DFT results

| formula | space group | system | theory | result | observed |
|---|---|---|---|---|---|
| germanium(IV) nitride | P31c | oxygen replacing nitrogen (ON) (site 3 of 4), 1 in 16 | PBE | cell parameter a 8.407 angstrom; length of lattice vector c 6.030 angstrom; average distance from the dopant site to its 3 nearest neighbors 1.950 angstrom; lattice volume change on a per-atom basis 1.940 % | - |
| Ni4AuCuSn2 | R-3m | - | PBEsol | cell parameter a 4.235 angstrom; length of lattice vector c 20.93 angstrom | - |
| Sc3InN4 | P2/c | - | r2SCAN | cell parameter a 5.561 angstrom; b 6.438 angstrom; length of lattice vector c 5.581 angstrom; D_calc 5.389 g/cm3; average nearest-neighbor distance ⟨d_NN⟩ 2.232 angstrom; conventional unit cell angle β 109.5 ° | - |
| Co3Pt2Ni3 | P4mm | Zn substituting for Co (next to 4 Co, 4 Ni and 4 Pt), 8.33% Zn | r2SCAN | cell parameter a 3.632 angstrom; length of lattice vector c 7.316 angstrom; average distance from the dopant site to its 12 nearest neighbors 2.607 angstrom; lattice volume change on a per-atom basis 0.556 % | - |
| Ge2STe | Pm | P substituting for S, 12.5% P | PBEsol | cell parameter a 4.133 angstrom; b 3.938 angstrom; length of lattice vector c 5.801 angstrom; average distance from the dopant site to its 3 nearest neighbors 2.499 angstrom; lattice volume change on a per-atom basis -1.292 % | - |
| GeSiO4 | Cmmm | - | PBEsol | cell parameter a 6.062 angstrom; b 6.129 angstrom; length of lattice vector c 2.785 angstrom; D_calc 5.286 g/cm3; average nearest-neighbor distance ⟨d_NN⟩ 1.809 angstrom; mean bond length at the Ge site for 6-fold coordination 1.881 angstrom | - |
| Ta3VO10 | Pm | - | PBE | cell parameter a 3.928 angstrom; b 3.817 angstrom; length of lattice vector c 12.82 angstrom; conventional unit cell angle β 90.09 ° | - |
| ZrRe2 | P63/mmc | - | PBE | cell parameter a 5.295 angstrom; length of lattice vector c 8.673 angstrom; D_calc 14.62 g/cm3; average nearest-neighbor distance ⟨d_NN⟩ 2.760 angstrom; shortest interatomic distance d_min 2.573 angstrom | a = 5.262, c = 8.593 Å (MgZn2 type (C14), X-ray diffraction) |